crystal  symmetry  system  method  remark  result  measured
La$_2$BiO$_3$  C2/m  -  DFT (PBEsol)  -  V/N 22.3 Å³/atom  -
MgBeSi$_2$P$_4$  I$\bar{4}$  -  DFT (PBEsol)  -  Debye temperature Θ$_D$ from the average sound velocity 549.5 K  -
CuSi  Immm  at 7.5 GPa  r2SCAN+rVV10  -  V/N 13.0 Å³/atom  -
AuPSeS  P1  -  HSE06+D3(BJ)  doubtful: it includes the strain energy of another functional's geometry  formation enthalpy -0.07 eV/atom  -
Ag$_2$VPO$_6$  C2/m  at 6 GPa  r2SCAN meta-GGA  -  low-frequency dielectric constant 13.5  -
AlFBrI  R3m  in the ScFBrI lattice  DFT-LDA  -  computed lowest direct bandgap 1.188 eV  -
Ba$_4$SiGeO$_8$  Pmn2$_1$  at 8 GPa  r2SCAN meta-GGA  without LO-TO splitting  highest Γ-point phonon frequency 950 cm⁻¹  -
Si (elemental silicon)  C2/m  ε_[100] = +1%, uniaxial  PET-OMat-S (machine-learned potential)  -  orientation-averaged phonon thermal conductivity at 300 K 57.55 W/m-K; isotopically pure lattice thermal conductivity κ$_{pure}$ at 300 K, averaged over x, y and z 59.64 W/m-K  unstrained Si (diamond cubic, Fd-3m): thermal conductivity 150 W/(m K) (300 K)